Simulation summary

PBE0 gives trigonal ordered CuIn0.5Ga0.5O2 in P-3m1 ((0001)-plane biaxial strain: -2.4%) a computed lowest direct band-gap energy E_dir of 3.619 eV.